rhombohedral Sn2O3 (tin sesquioxide) (R-3), temperature: 300, carriers: holes, doping: 19 / r2SCAN / AMSET p-type PF_best/PF_worst at room temperature and the optimal doping for the best axis: 1.5 / ZT_max (p-type, T = 300 K, κ_ph assumed): 0.12 / DP constant for holes: 2.3 eV / ε_∞ used in AMSET: 4.4
Be2Ge2AsP3 (C2), temperature: 300, carriers: holes, doping: 19 / r2SCAN / AMSET p-type PF_best/PF_worst at room temperature and the optimal doping for the best axis: 1.2 / DP constant for holes: 1.8 eV / ε_∞ used in AMSET: 10.0 / static dielectric constant ε_s (AMSET input): 11.1 / effective phonon energy for polar optical scattering: 43 meV / longitudinal elastic constant c_l (input to AMSET): 178 GPa
monoclinic AgZnGaTe3 (Cm) / AMSET without the carriers' screening of phonons (r2SCAN's bands fitted to HSE06's, with spin-orbit coupling) / AMSET p-type PF_best/PF_worst at room temperature and the optimal doping for the best axis: 63.8 / p-type PF_max (AMSET, best axis, 300 K): 14.3 μW/(cm K²) / AMSET electrical conductivity at room temperature for a hole concentration of 10¹⁹ cm⁻³: 138 S/cm / μ_h (p = 10¹⁹ cm⁻³, 300 K, AMSET): 86 cm²/(V s)
2H-gallium(II) sulfide, temperature: 300, carriers: holes, doping: 19 / r2SCAN / AMSET p-type PF_best/PF_worst at room temperature and the optimal doping for the best axis: 5.7 / ZT_max (p-type, T = 300 K, κ_ph assumed): 0.24 / DP constant for holes: 3.4 eV / ε_∞ used in AMSET: 5.9
rock-salt BaO (Fm-3m), temperature: 300, carriers: holes, doping: 19 / r2SCAN / AMSET p-type PF_best/PF_worst at room temperature and the optimal doping for the best axis: 1.0 / ZT_max (p-type, T = 300 K, κ_ph assumed): 0.55 / DP constant for holes: 2.9 eV / ε_∞ used in AMSET: 3.9 / static dielectric constant ε_s (AMSET input): 59.6 / effective phonon energy for polar optical scattering: 50 meV
AgCd2AlSe4 (Pmn21), temperature: 300, carriers: holes, doping: 19 / r2SCAN / AMSET p-type PF_best/PF_worst at room temperature and the optimal doping for the best axis: 1.4 / ZT_max (p-type, T = 300 K, κ_ph assumed): 0.20 / DP constant for holes: 1.6 eV / ε_∞ used in AMSET: 6.2 / static dielectric constant ε_s (AMSET input): 9.2
orthorhombic AgZnGaS3 (C222), temperature: 300, carriers: holes, doping: 19 / r2SCAN / AMSET p-type PF_best/PF_worst at room temperature and the optimal doping for the best axis: 1.3 / ZT_max (p-type, T = 300 K, κ_ph assumed): 0.16 / DP constant for holes: 2.0 eV / ε_∞ used in AMSET: 6.1 / static dielectric constant ε_s (AMSET input): 9.1 / effective phonon energy for polar optical scattering: 39 meV
tetragonal BeGeP2 (I-42d), temperature: 300, carriers: holes, doping: 19 / r2SCAN / AMSET p-type PF_best/PF_worst at room temperature and the optimal doping for the best axis: 1.0 / ZT_max (p-type, T = 300 K, κ_ph assumed): 0.73 / DP constant for holes: 2.2 eV / ε_∞ used in AMSET: 9.6 / static dielectric constant ε_s (AMSET input): 10.7